Compound, Case, Theory, Remark, Result
amorphous SiO2 with 4.1 OH per nm², "band of the antisymmetric Si-O stretch of O bonded to two Si (one mode per cell) at the reacting site after the step O-H* + SiMe3(OEt) → O-SiMe2(OEt)* + CH4, 1.5 nm² cell", rev-vdW-DF2, "one small patch, and a learned potential made the glass; the product may have lower forms", mean length of the stretching bonds 1.633 Å
amorphous InGaZnO4 with 6.9 OH/nm², "band of the O-H stretch of OH bonded to Ga and In (mixed with the O-H stretch of OH bonded to two Zn; one mode per cell) at the reacting site after the step O-H* + O-SiH3* → (O)2SiH2* + H2 (earlier: SiH3(NiPr2) binds at O-H and loses NiPr2 as HNiPr2), supercell cross-section 1.2 nm²", r²SCAN+rVV10, "one small patch, and a learned potential made the glass; the product may have lower forms", mean length of the stretching bonds 0.965 Å; Cartesian force constant between the bond's two atoms (along the bond) 48.8 eV/Å²; share of the named motion in the band 80 %
"NH2/NH-terminated β-Si3N4(10-10) (4.5 NH2 nm⁻², 4.5 NH nm⁻²)", "band of the antisymmetric N-H stretch of hydrogen-bonded NH2 bonded to Si (one mode per cell) at the reacting site after the step N-H* + SiMe3(NMe2) → N-SiMe3* + HNMe2, supercell cross-section 1.3 nm²", rev-vdW-DF2, the product may have lower forms, mean length of the stretching bonds 1.023 Å
"OH/H-terminated Si(100)-(2×1) (one of each per dimer, all OH on the same side of the dimer row)", "band of the Si-H stretch of SiH bonded to three Si (one mode per cell) at the reacting site before the step O-H* + O-HfCl3* → (O)2HfCl2* + HCl (earlier: HfCl4 binds at O-H and loses Cl as HCl), supercell cross-section 1.2 nm²", r²SCAN+rVV10, -, mean length of the stretching bonds 1.488 Å; Cartesian force constant between the bond's two atoms (along the bond) 16.5 eV/Å²
hydroxylated α-Al2O3(0001) slab bearing 15.3 bridging OH per square nanometer of surface, "band of the O-H stretch of hydrogen-bonded OH bonded to two Al (the lower in wavenumber of 2 such; one mode per cell) at the reacting site before the step O-SiMe3* + Al2Me6 → O-Al2Me5* + SiMe4 (earlier: SiMe3(NMe2) binds at O-H and loses NMe2 as HNMe2), supercell cross-section 1.4 nm²", r²SCAN+rVV10, -, mean length of the stretching bonds 0.973 Å; Cartesian force constant between the bond's two atoms (along the bond) 44.0 eV/Å²; hydrogen-bond length from H to O 2.09 Å
GaN(10-10) with all Ga on-top sites singly occupied by NH2 and all N on-top sites by H, "band of the N-H stretch of weakly hydrogen-bonded NH bonded to three Ga (one mode per cell) at the reacting site after the step N-H* + HfCl4 → N-HfCl3* + HCl, supercell cross-section 1.0 nm²", r²SCAN+rVV10, the product may have lower forms, mean length of the stretching bonds 1.025 Å; Cartesian force constant between the bond's two atoms (along the bond) 37.7 eV/Å²; hydrogen-bond length from H to Cl 2.44 Å
clean Mo(110), "band of the Pt-C stretch of CH3 bonded to two Mo and Pt (mixed with the Pt-C stretch of CH3 bonded to Pt; one mode per cell) at the reacting site after the step Pt(MeCp)Me3 → Pt(MeCp)Me2* + Me*, supercell cross-section 1.1 nm²", r²SCAN+rVV10, "other bonds also changed, which the equation doesn't show; the product may have lower forms", mean length of the stretching bonds 2.098 Å; Cartesian force constant between the bond's two atoms (along the bond) 7.9 eV/Å²; share of the named motion in the band 68 %
"Ge(100)-(2×1), with one SH and one H on each dimer, and every SH on the same side of the row", "band of the symmetric Si-C stretch of CH3 bonded to Si (one mode per cell) at the reacting site after the step S-H* + SiMe3(NMe2) → S-SiMe3* + HNMe2, 1.3 nm² cell", r²SCAN+rVV10, the product may have lower forms, mean length of the stretching bonds 1.865 Å; Cartesian force constant between the bond's two atoms (along the bond) 14.7 eV/Å²